First-principles data

Ga14Se7Bi2Te12 (P1, no. 1), widely separated impurity pair | WC (remark: doubtful: it includes the strain energy of another functional's geometry) | pair binding energy (negative = bound): -0.004 eV
Zr9Si15Ge2C22 (Cm), far pair | r²SCAN (remark: doubtful: the cells may differ in a second way, such as a distortion that only some of them made, so their differences needn't come from the stated change) | pair binding energy (negative = bound): -0.692 eV
Ta9Zn2Pd25 (Immm, no. 71), intermediate defect pair | rev-vdW-DF2 (remark: doubtful: it includes the strain energy of another functional's geometry) | pair binding energy (negative = bound): 0.051 eV
IrPt5Pd4Si5 (C2), far pair | OFR2 (remark: doubtful: it includes the strain energy of another functional's geometry) | pair binding energy (negative = bound): -0.158 eV
Y6Pd3In22Sn2 (P1, no. 1), dopants on nearby sites | HSE (remark: doubtful: it includes the strain energy of another functional's geometry) | pair binding energy (negative = bound): 0.130 eV
AlIn8As9 (R3m, no. 160), widely separated impurity pair | PET-OMAD-S (machine-learned potential) | pair binding energy (negative = bound): -0.043 eV
Ta3Re3S11Cl (P1, no. 1), intermediate defect pair | PET-OMat-S (machine-learned potential) (remark: doubtful: it includes the strain energy of another functional's geometry) | pair binding energy (negative = bound): 0.420 eV
LiSn7Se8 (Fmmm, no. 69), dopants on nearby sites | r²SCAN (remark: doubtful: the k-mesh, or the interpolation on it, may be too coarse) | pair binding energy (negative = bound): 0.493 eV
Cd9Se3Te5S (P31m, no. 157), dopants on nearby sites | PET-OMAD-S (machine-learned potential) | pair binding energy (negative = bound): 0.098 eV
Mg2Zr4In9Pb (Cm), middle pair | PET-OMAD-S (machine-learned potential) | pair binding energy (negative = bound): -0.028 eV
Ti3Sn12S15P2Se13 (Cm, no. 8), widely separated impurity pair | r²SCAN+D3(BJ) (remark: doubtful) | pair binding energy (negative = bound): -0.131 eV
Ru8PtRh3 (P-1), middle pair | TM (remark: doubtful: it includes the strain energy of another functional's geometry) | pair binding energy (negative = bound): -0.007 eV
Hf2Pd2Te7Cl (P-3m1), middle pair | optB88-vdW (remark: doubtful: it includes the strain energy of another functional's geometry) | pair binding energy (negative = bound): 0.937 eV
Mo10B5C (F222), far pair | HSE (remark: doubtful: it includes the strain energy of another functional's geometry) | pair binding energy (negative = bound): -0.032 eV
Rb2I2Cl11F (Cm, no. 8), widely separated impurity pair | PBE0 (remark: doubtful: it includes the strain energy of another functional's geometry) | pair binding energy (negative = bound): -0.090 eV
Nb9Pd25Ge2 (C2), far pair | optB88-vdW (remark: doubtful: it includes the strain energy of another functional's geometry) | pair binding energy (negative = bound): 0.876 eV